Task: estimate the r²SCAN result for the Mg-Ni-In compound Mg2Ni3In (space group R-3m, #166).
Answer: theoretical electronic band gap 0.00 eV

Q: What does r²SCAN give for Rb4HClBr2 (space group P2/m, #10) (-2% uniaxial deformation along [001])?
A: The average volume per atom is 36.8 Å^3/atom.

Q: What does PET-OMat-S (machine-learned potential) give for strontium niobium nickel arsenide (SrNbNiAs2) (space group I-4m2, #119)?
A: The average volume per atom is 21.0 Å^3/atom.

Task: estimate the HSE06 result for Ga7NP3Bi3 (space group R3m, #160).
Answer: theoretical electronic band gap 0.00 eV

Q: What does SevenNet-0+D3(BJ) (machine-learned potential) give for ThTeF2 (space group Pmmn, #59)?
A: The lowest zone-center optical phonon frequency (negative if imaginary) is 64.76 cm⁻¹.

Task: estimate the LDA result for the Mg-Zn compound Mg5Zn (space group P-6m2, #187).
Answer: average volume per atom 19.9 Å^3/atom

Task: estimate the r²SCAN result for scandium vanadium fluoride (ScVF6) (space group Fm-3m, #225).
Answer: average volume per atom 15.3 Å^3/atom

Task: estimate the PET-OMat-S (machine-learned potential) result for cesium gold cadmium iodide (Cs2AuCdI) (space group P4/nmm, #129) (at a pressure of 2 GPa) (remark: without LO-TO splitting).
Answer: highest Γ-point phonon frequency 104 cm⁻¹

Q: What does HSE06 give for LiHSe (space group Cc)?
A: The lowest zone-center optical phonon frequency (negative if imaginary) is 79.64 cm⁻¹.

Task: estimate the PET-OMAD-S+D3(BJ) (machine-learned potential) result for ZnSb2Se (space group R3m, #160).
Answer: lowest zone-center optical phonon frequency (negative if imaginary) 35.06 cm⁻¹

Q: What does LMBJ give for potassium sodium hydride (KNa2H3) (space group Immm, #71)?
A: The electron effective mass is 0.93 mₑ.

Q: What does PBEsol give for AgCu6In (space group P-6m2)?
A: The intrinsic resistivity at 300 K is 4.3 μΩ·cm.

Task: estimate the r2SCAN+rVV10 result for nickel telluride (Ni2Te) (space group Cmcm, #63) (remark: without LO-TO splitting).
Answer: highest Γ-point phonon frequency 278 cm⁻¹

Q: What does PBEsol give for TiW2Ru (space group Immm)?
A: The intrinsic resistivity at 300 K is 11.1 μΩ·cm.

Q: What does revM06 give for Rb3CdH5 (space group I4/mcm) (+2.4% biaxial strain in the (001) plane, other dimensions held)?
A: The theoretical direct band gap is 5.723 eV.

Task: estimate the SCAN+rVV10 result for MgHgO2 (space group R-3m) (+1% uniaxial strain along [1-100]).
Answer: average volume per atom 13.2 Å^3/atom

Q: What does HSE06 give for titanium niobium oxide (TiNbO4) (space group Cmmm, #65) (remark: doubtful: the run may have ended in a false, metastable or unconverged electronic or spin state)?
A: The lowest zone-center optical phonon frequency (negative if imaginary) is 71.46 cm⁻¹.

Q: What does r²SCAN give for chalcopyrite ZnSnN2 (space group I-42d, #122) (at a pressure of 5 GPa) (remark: without LO-TO splitting)?
A: The highest Γ-point phonon frequency is 685 cm⁻¹.

Q: What does GFN1-xTB (tight binding) give for InB4N5 (space group I-4m2, #119)?
A: The lowest zone-center optical phonon frequency (negative if imaginary) is 116.7 cm⁻¹.

Q: What does PET-OMat-S (machine-learned potential) give for LaRhSiN (space group P4/nmm)?
A: The average volume per atom is 16.6 Å^3/atom.

Task: estimate the RS-DDH+SOC result for silver tantalum chloride (AgTaCl6) (space group R-3, #148).
Answer: theoretical electronic band gap 4.07 eV

Q: What does r²SCAN give for TaB (space group Cmcm) (-0.8% biaxial strain in the (001) plane) (remark: without LO-TO splitting)?
A: The highest Γ-point phonon frequency is 605 cm⁻¹.

Task: estimate the HSE03 result for In5N2As3 (space group R3m, #160) (at a pressure of 3 GPa).
Answer: average volume per atom 22.0 Å^3/atom

Task: estimate the r²SCAN result for Zr2Nb2CB3 (space group Cmmm).
Answer: ρ 6.590 g cm⁻³, mean nearest-neighbor separation 2.336 Å, lattice parameter a 6.668 Å, cell length b 9.405 Å, lattice parameter c 3.316 Å and mean bond length between the B site and its 6 nearest neighbours 2.361 Å